At the PBE+D3(BJ) level, ordered ZrS1.5Se0.5 (space group P3m1) (on the lattice of Mo2S3Se) shows an average nearest-neighbor distance ⟨dNN⟩ of 2.512 angstrom and a mean bond length between the Zr site and its 6 nearest neighbours of 2.532 angstrom.

At the PBEsol level, Sn2Hf4SiGeO16 (space group P-4m2) (-3% uniaxial strain along [100], other dimensions held) (remark: doubtful: the cells may differ in a second way, such as a distortion that only some of them made, so their differences needn't come from the stated change) shows an average nearest-neighbor distance ⟨dNN⟩ of 1.845 angstrom, a shortest Si nearest-neighbour distance of 1.613 angstrom and a distance from Si to its farthest first-shell neighbor of 1.660 angstrom.

According to r2SCAN, ordered Si0.5Ge0.25Sn0.25 (space group P3m1) (-4.5% biaxial strain in the (0001) plane, other dimensions held) has an average nearest-neighbor distance ⟨dNN⟩ of 2.389 angstrom, a shortest Sn nearest-neighbour distance of 2.522 angstrom and a distance from Sn to its farthest first-shell neighbor of 2.693 angstrom.

At the PBEsol level, an ultrathin sheet of ordered MoS0.5Se1.5 (+3.2% uniaxial strain along a shortest lattice vector, other dimensions held) shows an average nearest-neighbor distance ⟨dNN⟩ of 2.454 angstrom, a thickness excluding van der Waals radii of 3.345 angstrom, a shortest Mo nearest-neighbour distance of 2.385 angstrom and a distance from Mo to its farthest first-shell neighbor of 2.537 angstrom.

According to LDA, RuNiGa2 (space group P4/mmm) (+3% shear strain between [100] and [001]) has an average nearest-neighbor distance ⟨dNN⟩ of 2.489 angstrom, a shortest Ni nearest-neighbour distance of 2.476 angstrom and a distance from Ni to its farthest first-shell neighbor of 2.971 angstrom.

At the PBEsol level, AlFe3C (space group Pm-3m) (on the lattice of Ti3AlC) shows an average nearest-neighbor distance ⟨dNN⟩ of 2.242 angstrom and a mean bond length between the Fe site and its 2 nearest neighbours of 2.070 angstrom.

According to PBEsol, SnSi5C2Ge4 (space group Pm) (-1.5% biaxial strain in the (001) plane, other dimensions held) has an average nearest-neighbor distance ⟨dNN⟩ of 2.142 angstrom, a shortest Si nearest-neighbour distance of 1.844 angstrom and a distance from Si to its farthest first-shell neighbor of 2.497 angstrom.

At the PBE level, Pb3Cd5Te8 (space group Cm) (on the lattice of Cd5Hg3Te8) shows an average nearest-neighbor distance ⟨dNN⟩ of 2.876 angstrom and a mean bond length between the Pb site and its 4 nearest neighbours of 3.155 angstrom.

According to rev-vdW-DF2, MoWSe3Te (space group P3m1) (-4.5% uniaxial strain along [1-100], other dimensions held) has an average nearest-neighbor distance ⟨dNN⟩ of 2.546 angstrom, a shortest W nearest-neighbour distance of 2.519 angstrom and a distance from W to its farthest first-shell neighbor of 2.718 angstrom.

According to PBEsol, ordered Hf0.25Ti0.75O2 (space group P2) (+2% uniaxial strain along [001], other dimensions held) has an average nearest-neighbor distance ⟨dNN⟩ of 1.903 angstrom, a shortest O nearest-neighbour distance of 1.867 angstrom and a distance from O to its farthest first-shell neighbor of 2.154 angstrom.

At the r2SCAN level, CuK2SbCl6 (space group Fm-3m) (on the lattice of K2CuSbBr6) shows an average nearest-neighbor distance ⟨dNN⟩ of 2.910 angstrom and a mean bond length between the Cl site and its 2 nearest neighbours of 2.704 angstrom.

At the r2SCAN level, CdPbTe2 (space group P3m1) (on the lattice of CdHgTe2) shows an average nearest-neighbor distance ⟨dNN⟩ of 2.793 angstrom and a mean bond length between the Pb site and its 4 nearest neighbours of 2.987 angstrom.

At the PBE level, Sr4ScNbO8 (space group C2/m) (+1% uniaxial strain along [010], other dimensions held) shows an average nearest-neighbor distance ⟨dNN⟩ of 2.152 angstrom, a shortest Sr nearest-neighbour distance of 2.403 angstrom and a distance from Sr to its farthest first-shell neighbor of 3.022 angstrom.

According to PBE, an ultrathin sheet of ReNbS4 has an average nearest-neighbor distance ⟨dNN⟩ of 2.410 angstrom, a thickness excluding van der Waals radii of 3.197 angstrom, a lattice parameter along the a axis of 3.211 angstrom, a b-axis length of 5.565 angstrom and a mean bond length between the Re site and its 6 nearest neighbours of 2.404 angstrom.

At the PBEsol level, FeMn (space group P4/mmm) (-4.5% biaxial strain in the (100) plane, other dimensions held) (remark: doubtful) shows an average nearest-neighbor distance ⟨dNN⟩ of 2.316 angstrom, a shortest Mn nearest-neighbour distance of 2.316 angstrom and a distance from Mn to its farthest first-shell neighbor of 2.425 angstrom.

At the PBE level, ordered Ge0.5Si0.5O2 (space group Cmmm) (on the lattice of SnSiO4) shows an average nearest-neighbor distance ⟨dNN⟩ of 1.906 angstrom and a mean bond length between the Ge site and its 6 nearest neighbours of 1.996 angstrom.